Calculated properties

Formula & Symmetry & Case & Functional & Remark & Result \\
\hline
orthorhombic Ba2ZrTiO6 & #25 & +1% biaxial strain in the (001) plane & PBE & - & E_strained − E_unstrained 2.427 meV atom⁻¹; mean biaxial stress (tension positive) 2.886 GPa \\
rhombohedral Ga5As3Sb2 & #160 & -1% biaxial strain in the (0001) plane & PBE & - & E_strained − E_unstrained 2.173 meV atom⁻¹; mean biaxial stress (tension positive) -1.259 GPa \\
cuprite (Cu2O) & - & +3% shear strain between [001] and [110] & rigid-ion Morse (force field) & - & E_strained − E_unstrained 0.722 meV atom⁻¹; shear stress component 0.592 GPa \\
Bi2Te3 & - & two-dimensional structure, -1% biaxial strain in its plane & PW91 & - & E_strained − E_unstrained 1.495 meV atom⁻¹; average in-plane stress (tensile positive) -0.797 N/m \\
tetragonal BaPbSn2O6 & #123 & -0.8% uniaxial strain along [110] & MACE-MPA-0 (machine-learned potential) & - & E_strained − E_unstrained 0.585 meV atom⁻¹; longitudinal stress in uniaxial tension (+) or compression (−) -1.640 GPa \\
h-BN & - & -2% biaxial strain in the (0001) plane & LDA & - & E_strained − E_unstrained 26.72 meV atom⁻¹; mean biaxial stress (tension positive) -25.38 GPa \\
orthorhombic GeSiO4 & #65 & +1.12% shear strain between [001] and [100] & PBEsol & - & E_strained − E_unstrained 0.716 meV atom⁻¹; shear stress component 2.367 GPa \\
WMoAl10 & P312 & -2% biaxial strain in the (0001) plane & MACE-MPA-0 (machine-learned potential) & - & E_strained − E_unstrained 11.30 meV atom⁻¹; mean biaxial stress (tension positive) -6.278 GPa \\
AgGaOS & Pmm2 & -3.6% biaxial strain in the (010) plane, other dimensions held & PET-MAD-S 1.6 (machine-learned potential) & - & E_strained − E_unstrained 32.97 meV atom⁻¹; mean biaxial stress (tension positive) -9.142 GPa \\
orthorhombic Sn2GePb5 & #25 & +2% biaxial strain in the (001) plane & MACE-MPA-0 (machine-learned potential) & - & E_strained − E_unstrained 2.145 meV atom⁻¹; mean biaxial stress (tension positive) 0.450 GPa \\
W3MoGeSi7 & Pm & -3% biaxial strain in the (010) plane & PET-OMat-S (machine-learned potential) & - & E_strained − E_unstrained 45.12 meV atom⁻¹; mean biaxial stress (tension positive) -18.69 GPa \\
Ag6GaBi & Pmm2 & -1.5% biaxial strain in the (001) plane & PBE & doubtful & E_strained − E_unstrained 2.488 meV atom⁻¹ \\
orthorhombic Ga4PAs3 & #38 & +3.6% uniaxial strain along [100] & GFN1-xTB (tight binding) & - & E_strained − E_unstrained 7.214 meV atom⁻¹; longitudinal stress in uniaxial tension (+) or compression (−) 2.677 GPa \\
zincblende SiGe & - & +0.8% biaxial strain in the (110) plane & Tersoff (force field) & - & E_strained − E_unstrained 1.597 meV atom⁻¹; mean biaxial stress (tension positive) 1.485 GPa \\
In2AlGaO6 & R3 & +2% biaxial strain in the (0001) plane, other dimensions held & PBEsol & - & E_strained − E_unstrained 12.19 meV atom⁻¹; mean biaxial stress (tension positive) 9.182 GPa \\
trigonal CoAgCuPd & #156 & +0.8% biaxial strain in the (0001) plane & EAM (force field) & - & E_strained − E_unstrained 1.010 meV atom⁻¹; mean biaxial stress (tension positive) 1.264 GPa \\
monoclinic Mn2AlSb & #4 & +1.6% biaxial strain in the (100) plane & PET-OMat-S (machine-learned potential) & - & E_strained − E_unstrained 4.640 meV atom⁻¹; mean biaxial stress (tension positive) 2.870 GPa \\
21R-SiC & R3m & -0.75% uniaxial strain along [0001] & PET-OMat-S (machine-learned potential) & - & E_strained − E_unstrained 1.059 meV atom⁻¹; longitudinal stress in uniaxial tension (+) or compression (−) -4.146 GPa \\
Mo2SeTe3 & - & two-dimensional structure, +0.5% uniaxial strain in its plane, at right angles to a shortest lattice vector & PBEsol & - & E_strained − E_unstrained 0.188 meV atom⁻¹; 2D uniaxial stress σ (positive in tension) 0.454 N/m \\
Al4P2AsSb & Pmm2 & +1.5% uniaxial strain along [001] & GFN1-xTB (tight binding) & - & E_strained − E_unstrained 0.888 meV atom⁻¹; longitudinal stress in uniaxial tension (+) or compression (−) 0.872 GPa \\
cubic Ti4Co7Ge6 & #229 & +2% uniaxial strain along [111], other dimensions held & PBEsol & - & E_strained − E_unstrained 5.410 meV atom⁻¹; longitudinal stress in uniaxial tension (+) or compression (−) 6.655 GPa \\
cubic MgCuAl4O8 & #216 & +2% uniaxial strain along [001], other dimensions held & MACE-MPA-0 (machine-learned potential) & - & E_strained − E_unstrained 2.974 meV atom⁻¹; longitudinal stress in uniaxial tension (+) or compression (−) 4.799 GPa \\
Sc2In3AlN6 & Pm & -2% uniaxial strain along [100] & SevenNet-l3i5 (machine-learned potential) & - & E_strained − E_unstrained 3.628 meV atom⁻¹; longitudinal stress in uniaxial tension (+) or compression (−) -4.908 GPa \\
monoclinic TaNbO5 & #6 & +1.6% biaxial strain in the (001) plane & PBEsol & - & E_strained − E_unstrained 10.09 meV atom⁻¹; mean biaxial stress (tension positive) 7.289 GPa \\
hexagonal close-packed Al & - & +3% shear strain between [1-100] and [11-20] & EAM (force field) & - & E_strained − E_unstrained 1.459 meV atom⁻¹; shear stress component 0.927 GPa \\
orthorhombic K2Te3 & #62 & +3.6% shear strain between [010] and [001] & PET-OMat-S (machine-learned potential) & - & E_strained − E_unstrained 0.890 meV atom⁻¹; shear stress component 0.194 GPa \\
tetragonal KNaGa2Te4 & #97 & +1% uniaxial strain along [110] & MACE-MPA-0 (machine-learned potential) & - & E_strained − E_unstrained 0.229 meV atom⁻¹; longitudinal stress in uniaxial tension (+) or compression (−) 0.221 GPa \\
wurtzite GaN & #186 & +1% biaxial strain in the (0001) plane & GFN1-xTB (tight binding) & - & E_strained − E_unstrained 1.711 meV atom⁻¹; mean biaxial stress (tension positive) 2.091 GPa \\
trigonal Ga2AlN2As & #156 & +2.4% uniaxial strain along [11-20] & MACE-MPA-0 (machine-learned potential) & - & E_strained − E_unstrained 2.795 meV atom⁻¹; longitudinal stress in uniaxial tension (+) or compression (−) 2.602 GPa \\
hexagonal YScO3 & #194 & +2.4% biaxial strain in the (10-10) plane & PBE & - & E_strained − E_unstrained 10.68 meV atom⁻¹; mean biaxial stress (tension positive) 5.210 GPa \\
tetragonal CoCuAl2 & #123 & +1.5% uniaxial strain along [100], other dimensions held & SevenNet-0 (machine-learned potential) & - & E_strained − E_unstrained 1.438 meV atom⁻¹; longitudinal stress in uniaxial tension (+) or compression (−) 2.370 GPa \\
orthorhombic Pb3SnTi2O9 & #25 & +3.6% biaxial strain in the (010) plane, other dimensions held & PET-OMat-S (machine-learned potential) & - & E_strained − E_unstrained 15.96 meV atom⁻¹; mean biaxial stress (tension positive) 4.362 GPa \\